Calculated properties

formula & space group & case & method & remark & result \\
\hline
SnLa2S5 & Pbam, No. 55 & H in an interstitial position & DD-RSH-CAM & - & (+1/0) charge transition level above the VBM 0.64 eV; (+1/0) charge transition level below the CBM 0.00 eV \\
SnMnGeO6 & P4_2nm, No. 102 & (100) face, terminated by 2 O, with O beneath, from the bulk band edges & r2SCAN+U & - & electron affinity χ 6.73 eV \\
NiCoCr4S8 & F-43m & (100) surface, ending in Ni over Cr2S4 & DFT (r2SCAN) & - & work function Φ 5.37 eV \\
Ni3Cs2S4 & P6_3/mmc, No. 194 & Ni vacancy & r2SCAN+rVV10 with HSE06 band edges & further charges may be stable & number of unpaired electrons in the +2 charge state 0.00; number of unpaired electrons in the 0 charge state 2; number of unpaired electrons in the -1 charge state 1; number of unpaired electrons in the -2 charge state 0.00 \\
cubic zinc telluride & - & Zn vacancy complexed with a Zn vacancy & hybrid DFT (HSE06) & v_Zn–v_Zn can rearrange into a lower defect & μ_spin(q = -2) 0 μ_B; μ_spin(q = -3) 1 μ_B; μ_spin(q = -4) 0 μ_B \\
SnMoO4 & I41md & (100) surface, ending in O over SnMoO2 & DFT (r2SCAN) & - & work function Φ 4.64 eV \\
strontium orthogermanate (Sr2GeO4) & Fddd, No. 70 & C incorporated on the O sublattice & r2SCAN with HSE06 band edges & further charges may be stable & number of unpaired electrons in the -2 charge state 0.00 \\
SbS2 & C2/m & S vacancy, site 4i at 0.49 0 0.68 & r2SCAN+rVV10 with HSE06 band edges & further charges may be stable & free-to-bound emission linewidth at room temperature (electron capture in charge state +1) 0.22 eV \\
2H delafossite silver aluminate & - & (10-10) face, AgO2-terminated, with 2 Al beneath & DFT (r2SCAN) & - & vertical relaxation of surface silver (negative towards the centre of the slab) 0.13 Å; vertical relaxation of surface oxygen (negative towards the centre of the slab) -0.05 Å \\
Ge3SiO8 & P3221 & Cl on O's site, site 6c at 0.19 0.55 0.92 & hybrid DFT (HSE06) & - & (+1/-1) charge transition level above the VBM 4.40 eV; (+1/-1) charge transition level below the CBM 1.54 eV \\
Ca2Bi2O5 & P21/c & Bi vacancy & r2SCAN with HSE06 band edges & By its imaginary polar vibration the perfect crystal would distort at 0 K, and these numbers are for the undistorted form & free-to-bound emission linewidth at room temperature (electron capture in charge state -2) 0.56 eV \\
(V0.125Ga0.875)2O3 & R-3c, No. 167 & randomly substituted solid solution & r2SCAN+U & - & heat of formation -2.19 eV/atom \\